DFT results

compound, case, method, remark, result
amorphous SiO₂ functionalized with 2.1 trimethylsilyloxy and 2.1 OH groups per nm², "recoil ejection of Si(OH)2 from the surface, outward-normal kick to Si(OH)₂ (2× Si-O surface bonds, Si at −4.83 Å relative to the highest atom), 1.45 nm² cell area, 0 K, one trajectory, 17.43 eV recoil, fragment comprising the kicked atoms and ligands that remained bound to them, less any that dissociated", r2SCAN molecular dynamics, "may be off, as the trajectory didn't conserve energy well; a learned potential made the glass", kinetic energy associated with the fragment's normal velocity at 86.69 fs 1.44 eV; kinetic energy associated with the fragment's normal velocity at 110.51 fs 1.08 eV; kinetic energy associated with the fragment's normal velocity at 138.64 fs 0.83 eV; kinetic energy associated with the fragment's normal velocity at 182.37 fs 0.47 eV; kinetic energy associated with the fragment's normal velocity at 226.12 fs 0.32 eV; kinetic energy associated with the fragment's normal velocity at 284.26 fs 0.21 eV
"amorphous HfO2 with 6.7 OH per nm², then modified (OH replaced by Cl: 3.3 per nm²)", "recoil ejection of HfCl from the surface, kick along the outward normal to the group HfCl as a whole with ligands that it shared with its neighbours, which has 5 Hf-O, 1 Hf-Cl and 1 Cl-Hf bonds to the surface and whose Hf lies 3.39 Å below the highest atom, 1.19 nm² cell at 0 K, one trajectory after a recoil of 14.33 eV, the departing fragment being the kicked atoms with any ligands that hung on them, less any that have broken away", r2SCAN molecular dynamics, "may be off, as the trajectory didn't conserve energy well; a learned potential made the glass", kinetic energy associated with the fragment's normal velocity at 178.3 fs 1.31 eV; kinetic energy associated with the fragment's normal velocity at 232.09 fs 0.47 eV; kinetic energy associated with the fragment's normal velocity at 352.27 fs 0.19 eV; kinetic energy associated with the fragment's normal velocity at 460.23 fs 0.29 eV; kinetic energy associated with the fragment's normal velocity at 549.28 fs 0.54 eV
"reconstructed amorphous Si₃N₄ with NH₂ and NH, plus 3.4 HF per nm²", "recoil ejection of Si from the surface, kick along the outward normal to the Si atom and not to its ligands, which has 3 Si-N and 1 Si-F bonds to the surface or its ligands and lies 2.02 Å below the highest atom, 1.16 nm² cell at 0 K, one trajectory after a recoil of 19.0 eV, the departing fragment being the kicked atoms with any ligands that hung on them, less any that have broken away", r2SCAN molecular dynamics, a learned potential made the glass, kinetic energy associated with the fragment's normal velocity at 112.81 fs 1.17 eV; kinetic energy associated with the fragment's normal velocity at 135.27 fs 1.13 eV